(110) CoCuTi₂ surface (#225), 4.2 Å slab | EAM (force field) | surface energy: 1.66 J/m²
As₂Fr₂Sb (#12) | DFT (PBEsol) | volume: 43.1 Å³ per atom
Ag₃KRb₂Sb₂ (#166), neutral point defect K_Ag, calculated in a cell of 32 atoms | r2SCAN meta-GGA | largest shift of a host atom: 0.494 Å
(100) CaFeMnSi₂ surface (#119), 7.7 Å slab | PBEsol+DMFT | largest lasting moment of a d shell in the paramagnet: 3.231 μB | largest instantaneous moment of a d shell: 3.421 μB
Be₂F₅Rb (#5), point defect Cs_Rb, dopant: Cs, 12.5% | TASK | computed widest gap near the Fermi level: 11.10 eV | computed gap between filled and empty levels: 11.10 eV
Ag₃K₄LiS₈Ti₂ (#1) | DFT (PBEsol) | median energy of the optical transitions: 3.566 eV | energy of mixing from K2Ag2TiS4 and K2Li2TiS4 in the P1 structure: -9.125 meV/atom
Pt₄S₄Se₃Te (#6), neutral point defect Vac_S (site 3 of 4), calculated in a cell of 24 atoms | rVV10 | density of states within about 0.4 eV of the Fermi level: 0.327 states/eV per atom
BiCuSr (#160) | PET-OMat-S (machine-learned potential) | bulk modulus: 35 GPa